Calculated properties

r2SCAN-D4//ωB97X-D3(BJ) predicts that the electron-impact fragmentation of CCl2Br2 gas into the cation CCl2Br⁺ and the atomic anion Br⁻ (remark: not checked against measurements) has a thermochemical threshold Eth(0 K) of 6.71 eV.

LAK on r2SCAN+rVV10 geometries gives 2H-MoS2:Ta (P63/mmc, [Ta] = 7.7×10²⁰ cm⁻³, 4.17% of Mo sites) (layered bulk, neutral dopants in a periodic supercell, undoped r2SCAN+rVV10 lattice parameters, without SOC) (remark: the same calculation in HSE06 missed its lab check) an optical effective mass along c of the undoped host in the rigid-band approximation at the same hole concentration of 1.05 m_e and a rigid-band basal-plane (⊥ c) hole optical mass of the dopant-free host at the same carrier concentration of 0.781 m_e.

r²SCAN gives an As_Si substitutional defect at the Σ5 (310)[001] symmetric tilt GB in NiSi2 (fluorite) (one impurity atom per 0.92 nm²) (remark: not checked against measurements; the fracture surfaces are metastable; the cut leaves faces that lie above the crystal's plain ones) a solute-induced change in the work of separation per solute atom in the Rice-Wang model, solute staying where cleavage leaves it (negative = embrittling) of -0.47 eV, a ΔW_sep (solute at its as-cleaved surface site) of -0.08 J m-2 and a segregation energy at the free surface without solute redistribution after cleavage, zero at a substitutional site in bulk NiSi2 (negative = segregates) of -1.12 eV.

RPBE ΔSCF on r2SCAN+rVV10 geometries gives a Cl atom (in Cl3W; bonded to W, and to W of the surface) of reacted WCl5 (split into Cl3W (on W) and 2 × Cl (on W)) on adsorbate-free W(110) (areal coverage of 0.88 per square nanometer) (remark: not checked against measurements; other products may be lower) a BE(Cl 2p3/2) + Φ(adsorbate-free surface) − BE(Cl 2p3/2, Cl bonded to H in HCl gas) of -3.60 eV.

ωB97M-V/SMD//B3LYP-D4 gives the second transition state in the aqueous cleavage of the Si-Si bond of Si(SiH3)(OH)2-SiH3 (a cluster model of silicon) by HF with acetic acid (3 further explicit waters, etchant at 1 mol/L, its parts already together, associative path; at this point: Si-Si breaks and 2 H transfers) a WBI of the Si–Si bond to the leaving group of 0.22, an IAO partial charge of the central Si of 1.50 e and a leaving Si atom charge (IAO) of -0.25 e.

r²SCAN gives H interstitial in amorphous In-Zn-O (In:Zn = 1:2) (realization no. 4 of the 156-atom cell) (remark: a learned potential made the glass; not checked against measurements; the RPA puts such levels lower in energy; the trap may ionise in a larger cell) an EC − ε(+1/-1) with each charge state at its lowest-energy site of -0.96 eV.

transition-state theory on optB88-vdW//r2SCAN+rVV10 gives the reaction C2F3O2* + H2 → CF3COOH + H* at a full inhibitor layer of CF3COOH (bound by CF3COOH + OH* → C2O2F3* + H2O; 3.6 per nm²) on amorphous Al2O3 with 7.2 OH per nm² (1.11 nm² cell, gas at 10 Pa) (remark: r2SCAN+rVV10 missed its lab check on layers' densities and losses; one patch of a glass that a learned potential made; the loss may only thin the layer; the slab has a lower form) a log10 of the net rate per site in s⁻¹ at 150 °C, ignoring competing reactions of -20.1, a log10 of the net rate per site in s⁻¹ at 250 °C, ignoring competing reactions of -15.7, a log10 of the net rate per site in s⁻¹ at 350 °C, ignoring competing reactions of -12.7 and a log10 of the net rate per site in s⁻¹ at 450 °C, ignoring competing reactions of -10.6.

transition-state theory on optB88-vdW//r2SCAN+rVV10 predicts that the reaction Mo(CO)6 → Mo(CO)5* + CO at a full inhibitor layer of CF3COOH (bound by CF3COOH + OH* → C2O2F3* + H2O; 3.4 per nm²), less one molecule per cell, on a-SiO2 (4.1 OH/nm²) (cell footprint 1.45 nm², gas pressure set to 10 Pa) (remark: not checked against measurements; one patch of a glass that a learned potential made; the slab has a lower form; with estimated vibrations) has a log10 of the net rate per site in s⁻¹ at 150 °C, ignoring competing reactions of -7.6, a log10 of the net rate per site in s⁻¹ at 250 °C, ignoring competing reactions of -6.2 and a log10 of the net rate per site in s⁻¹ at 350 °C, ignoring competing reactions of -5.2.